First-principles data

At the r2SCAN meta-GGA level, P dopant on the C sublattice at the Si-core Lomer dislocation (pure edge) in SiC in F-43m (Burgers vector 1/2⟨110⟩, line along ⟨110⟩, glide plane (001), core structure: 5/7 ring, one defect per 12.3 Å of line) (remark: the crystal between the cell's cores is strongly sheared) shows a nearest-neighbor distance of P at the dislocation core, charge state +1 of 2.24 Å, a Loewdin partial charge of the phosphorus atom at the dislocation core, for overall defect charge +1 of -0.16 e, a separation between the most favourable binding site and the centre of the dislocation core in charge state +1 of 1.1 Å and a ΔV/V (Voronoi) of its most favorable site in the clean core (q = +1) of 32.7 %.